Calculated properties

BiSc2AsO6 [R3m, No. 160] / MACE-MPA-0 (machine-learned potential) / volume 15.3 Å³/atom
Zr4CdGa [I422], +2% uniaxial strain along [110] / HSEsol+SOC / density of states within about 0.2 eV of the Fermi level 0.540 states/eV per atom / energy relative to the unstrained cell 3.637 meV/atom / uniaxial stress, positive in tension 2.808 GPa
Pb5Se7 [C2/m, No. 12] / PBEsol / elastic Debye temperature 120.4 K
RhKSe2 [P-3m1, No. 164] / PBEsol / elastic constant C13 33.50 GPa / elastic constant C33 84.70 GPa / elastic constant C44 27.16 GPa / Poisson's ratio (Hill average) 0.275 / longitudinal speed of sound in a polycrystal 4.251 km/s / transverse speed of sound in a polycrystal 2.369 km/s
KI2 [C2/m] / vdW-DF2 / calculated band gap 1.53 eV
ZnGaInO4 [R3m, No. 160], +2% uniaxial strain parallel to [0001] / HSE06 / calculated smallest direct gap 2.918 eV; vs experiment: unstrained ZnGaInO4 (R-3m): band gap = 3.5 eV (single crystal)
Zn3PI3 [Pm] / r2SCAN / density 4.797 g/cm³ / mean distance to the nearest neighbour 2.473 Å / lattice constant a 6.917 Å / lattice constant b 4.141 Å / lattice constant c 7.346 Å / β of the conventional cell 90.12 °; vs experiment: Zn3PI3 (disordered defect zincblende, F-43m): density = 4.87 g/cm³
MnRh2Al3 [P4/mmm] / PET-OMat-S (machine-learned potential) / shear modulus (Hill average) 86.97 GPa / Young's modulus (Hill average) 219.0 GPa / elastic constant C11 275.6 GPa / elastic constant C12 115.8 GPa / elastic constant C13 109.6 GPa / elastic constant C33 176.9 GPa